First-principles data

Formula & Space group & Case & Functional & Remark & Result \\
\hline
SrLa$_2$Ag$_2$Al$_7$ & C2/m, No. 12 & neutral Vac$_\text{La}$, 36-atom cell & r²SCAN & - & DOS within ~0.4 eV of E$_F$ 0.411 states/eV per atom \\
RbSb2Se4 & P-1 & (001) surface, 9.3 Å film & HISS+SOC & - & calculated minimum direct band gap 2.619 eV \\
K3CrH6 & Fm-3m & (110) surface, 11.9 Å film & HSE06 & - & surface energy σ 0.35 J/m² \\
Cr$_3$Ge & Pm$\bar{3}$n, No. 223 & Al$_\text{Ge}$, 1 in 8 & PBEsol & - & DOS within ~0.4 eV of E$_F$ 0.730 states/eV per atom \\
NaLiCa$_2$Tl$_2$Sn$_2$ & P$\bar{4}$m2, No. 115 & - & PBEsol & - & volume per atom 25.7 A^3/atom \\
ZrRhAs & F-43m & neutral As-on-Rh antisite, 24-atom cell, from the pure elements & PBEsol & - & ΔE$_f$ 4.32 eV \\
GaAlNSb & Cc, No. 9 & (010) surface, 3.7 Å film & HSE06 & - & surface energy σ 0.24 J/m² \\
AlSnO$_3$ & P$\bar{3}$1m, No. 162 & - & PBEsol & without LO-TO splitting & maximum zone-center phonon frequency (no LO-TO splitting) 738 1/cm \\
TaPt3Ni & C2/c & (001) surface, 6.7 Å film & HSE06 & - & DOS within ~0.2 eV of E$_F$ 0.453 states/eV per atom \\
Ni5SbGe2S8 & P-42m & middle pair & HSEsol & doubtful: it includes the strain energy of another functional's geometry & pair binding energy (negative = bound) 0.265 eV \\
Sn2HfSiO6 & R3 & neutral Hf vacancy, 40-atom cell & HSE06 & doubtful & total magnetic moment per cell 2 Bohr magnetons; largest local spin magnetic moment μ$_{spin}$ 0.269 Bohr magnetons \\
Al8C3N4 & R-3m & H substituting for N (site 2 of 2), 1 in 12 & HSE06 & - & substitution energy 4.79 eV \\
BaAuAl6 & P4/mmm & Sn substituting for Al (5-fold site), 1 in 24 & PBEsol & - & substitution energy -0.25 eV \\
ordered CdSe$_{0.5}$Te$_{0.5}$ & I$\bar{4}$2d, No. 122 & (110) surface, 8.9 Å film & r²SCAN & - & IP 5.77 eV \\
Nb$_2$Au & P4/nmm, No. 129 & (100) surface, 6.7 Å film & HSE06 & - & DOS within ~0.2 eV of E$_F$ 0.672 states/eV per atom \\
NiCu$_3$ & Pmmn, No. 59 & (001) surface, 4.3 Å film & LDA & - & DOS within ~0.2 eV of E$_F$ 0.583 states/eV per atom \\
Hg3SSe2 & Cc & - & r²SCAN & - & a-axis length 7.464 Å; lattice constant b 12.94 Å; c 7.462 Å; mass density 7.735 g/cm3; average nearest-neighbor distance 2.604 Å; interaxial angle β in the conventional cell 109.4 degrees \\
CsCaMnCl$_6$ & C2, No. 5 & neutral Cl$_\text{i}$, 27-atom cell & AM05 & - & total magnetic moment per cell 11 Bohr magnetons; largest local spin magnetic moment μ$_{spin}$ 3.632 Bohr magnetons \\
Hf$_3$ZrBi$_2$P$_2$ & P3m1, No. 156 & Sc$_\text{Zr}$, 1 in 4 & r²SCAN & - & substitution energy -0.18 eV \\
Zr5Pb3O & P63/mcm & Cl substituting for O, 1 in 4 & LDA & - & DOS within ~0.4 eV of E$_F$ 0.554 states/eV per atom \\
MgPtIn4 & I4/mcm & (100) surface, 10.3 Å film & HSE06 & - & calculated bandgap 0.00 eV \\
ScHfTaO$_6$ & P4$_2$nm, No. 102 & (100) surface, 9.6 Å film & HSE06 & - & IP 8.85 eV \\
Ti & P6/mmm & Pb substituting for Ti (14-fold site), 1 in 36 & r²SCAN & doubtful: the average over energy may be far from the value at the Fermi level itself, and can even change the other way & DOS within ~0.4 eV of E$_F$ 1.038 states/eV per atom \\
U2SbN2 & I4/mmm & (100) surface, 3.8 Å film & r²SCAN & - & DOS within ~0.2 eV of E$_F$ 0.480 states/eV per atom; spin polarization P close to the Fermi level 69.49 %; largest local spin magnetic moment μ$_{spin}$ 1.622 Bohr magnetons \\
Y5TeSe5 & C2/m & (100) surface, 12.2 Å film & SevenNet-0 (machine-learned potential) & - & surface energy σ 0.97 J/m² \\
BeAg2SnS4 & I-4 & Ge substituting for Sn, 1 in 4 & HSE06 & doubtful: it includes the strain energy of another functional's geometry & substitution energy 0.09 eV \\
Ru$_3$Pt$_2$Ni & P3m1, No. 156 & (11$\bar{2}$0) surface, 5.4 Å film & r²SCAN & - & surface energy σ 2.70 J/m² \\
Ti5VC3N3 & Pm & P substituting for N (next to 5 Ti and 1 V), 1 in 6 & PBEsol & - & substitution energy 3.46 eV \\
Ta$_3$B$_2$ & P4/mbm, No. 127 & Ag$_\text{Ta}$ (6-fold site), 1 in 24 & HSE06 & - & substitution energy 5.00 eV \\
SnGe7Si4 & Pm & neutral Ge vacancy (site 4 of 7), 24-atom cell, from the pure elements & LDA & doubtful: it includes the strain energy of another functional's geometry & ΔE$_f$ 2.68 eV \\
RbFeO$_6$I & P312, No. 149 & (11$\bar{2}$0) surface, 10.1 Å film & r²SCAN & - & IP 6.55 eV \\
Sc$_3$RhPt$_3$ & R$\bar{3}$, No. 148 & - & r²SCAN & - & DOS within ~0.4 eV of E$_F$ 0.458 states/eV per atom \\